Simulation summary

amorphous InGaO_x (In/Ga = 2/1), O atom (bonded to 2 In and 1 Ga; 3.05 Å from the defect) at an O vacancy (charge 0; the missing O was bonded to 2 In and 1 Ga; nearest metals In at 1.7 Å, Ga at 1.9 Å, In at 2.4 Å, In at 3.4 Å and In at 3.4 Å) by LAK on r²SCAN geometries (remark: such values missed their lab check; a learned potential made the glass; it may ionize in a larger cell) => ¹⁷O quadrupolar coupling constant C_Q 3.50 MHz
amorphous InGaO_x (In/Ga = 1/1), O atom (bonded to 1 In and 2 Ga at 1.87 to 2.18 Å), quenched sample no. 7, free of defects by HSE06 on r²SCAN geometries (remark: such values missed their lab check; a learned potential made the glass; the sign means little, as η is near 1) => ¹⁷O quadrupolar coupling constant C_Q 4.61 MHz